Calculated properties

When CaCo₂Si₂ (I4/mmm) is calculated with DFT (r2SCAN), the crystallographic density Dx is 4.81 g/cm3, the energy relative to the most stable decomposition products is -48 meV/atom, the atomization energy per atom is 4.72 eV/atom and the D(EF) is 0.32 per eV per atom. When Pt₃Bi₂Se₂ (I2₁3) is calculated with r²SCAN+rVV10, the crystallographic density Dx is 12.31 g/cm3, the energy relative to the most stable decomposition products is 30 meV/atom, the atomization energy per atom is 4.41 eV/atom and the D(EF) is 0.22 per eV per atom. When PrRh₅P₂ (Immm) is calculated with DFT (r2SCAN), the crystallographic density Dx is 9.55 g/cm3, the energy relative to the most stable decomposition products is 0 meV/atom and the D(EF) is 0.56 per eV per atom. When Cu₂SiTe₂Se (Cmc2₁) is calculated with DFT (r2SCAN), the crystallographic density Dx is 5.61 g/cm3, the energy relative to the most stable decomposition products is 65 meV/atom and the atomization energy per atom is 3.41 eV/atom. When LiCl (P63mc) is calculated with r²SCAN+rVV10, the crystallographic density Dx is 1.75 g/cm3, the energy relative to the most stable decomposition products is 19 meV/atom and the atomization energy per atom is 3.57 eV/atom. When LiCl (Fm-3m) is measured, the cohesive energy is 3.582 eV per atom. When LiCl (rock salt, Fm-3m) is measured, the density is 2.068 g/cm³ (295 K, X-ray density). When AuSn₃Se₂ (I4/mmm) is calculated with r²SCAN+rVV10, the crystallographic density Dx is 7.97 g/cm3, the energy relative to the most stable decomposition products is 44 meV/atom, the atomization energy per atom is 3.59 eV/atom and the D(EF) is 0.27 per eV per atom. We ran r²SCAN+U on Sr₃Cr₂O₇ (I4/mmm) and found that its crystallographic density Dx is 5.41 g/cm3 and its energy relative to the most stable decomposition products is 6 meV/atom. When petedunnite (CaZnSi₂O₆) is calculated with DFT (r2SCAN), the crystallographic density Dx is 3.85 g/cm3, the energy relative to the most stable decomposition products is 10 meV/atom and the atomization energy per atom is 5.87 eV/atom.